Calculated properties

Crystal; Symmetry; System; Functional; Remark; Result
monoclinic GST; Cm; -3% biaxial strain in the (001) plane, other dimensions held; PBEsol; -; "energy difference ΔE with respect to the unstrained lattice 21.07 meV per atom; direction-averaged in-plane stress σ_ip (positive for tension) -4.036 GPa"
cubic potassium hexachlorotellurate; -; -; PBEsol; -; computed band gap E_g 2.36 eV
trigonal TiMoN2; P-3m1; at 7.5 GPa; r2SCAN; -; density of states N(E) averaged over approximately E_F ± 0.2 eV 0.284 states/eV per atom
beta-germanium nitride; P63/m; -0.5% biaxial strain in the (0001) plane; HSE06@PBE; -; computed band gap E_g 3.25 eV
TaMo3S8; P-6m2; +1.5% uniaxial strain along [0001]; PBE+D3(BJ); -; atomic volume 17.9 Å^3/atom
rhombohedral CdHgZn3S5; R3m; +1.6% biaxial strain in the (0001) plane; MS2; -; computed lowest direct bandgap 1.054 eV
rhombohedral Cd5SSe2Te2; R3m; +1% uniaxial strain along [0001], other dimensions held; PBE; doubtful: the gap is so narrow that the bands may be crossed or inverted; computed lowest direct bandgap 0.019 eV
trigonal MgMnTe2; P3m1; -; PBEsol; -; "length of lattice vector a 4.504 angstrom; unit cell dimension c 21.84 angstrom; density 4.342 g/cm3; mean distance to the closest neighbouring atom 2.729 angstrom"
cubic Y4Sb2Te3; P-43m; -; PBE; -; "length of lattice vector a 7.177 angstrom; density 4.411 g/cm3; mean distance to the closest neighbouring atom 3.033 angstrom"
rhombohedral RuNiSi4; R-3m; at 2.5 GPa; PBEsol; -; atomic volume 13.7 Å^3/atom
orthorhombic ordered Ga0.75Al0.25As; Amm2; at 8 GPa; PBE; -; "longest center-to-vertex distance in the Al coordination polyhedron 2.403 angstrom; change in cell volume -9.448 %"
InGaSe2; R3m; -; PBE+D3; -; atomic volume 27.5 Å^3/atom